Pd2Ca2Sb (C2/c)
functional: DFT-r2SCAN
elastic constant (C11): 109 GPa
elastic constant (C12): 54.3 GPa
elastic constant (C13): 52.5 GPa
elastic constant (C22): 94.6 GPa
elastic constant (C23): 58.9 GPa
elastic constant (C33): 96.9 GPa

VNp2Cs2Se6 (C2/m)
functional: r2SCAN+rVV10
field gradient Vzz (Cs): -12.8 ×10²¹ V/m²
field gradient's asymmetry (Cs): 0.08
quadrupole coupling size (Cs): 1.06 MHz
highest NQR line (Cs): 0.228 MHz
field gradient Vzz (V): -1.90 ×10²¹ V/m²
field gradient's asymmetry (V): 0.11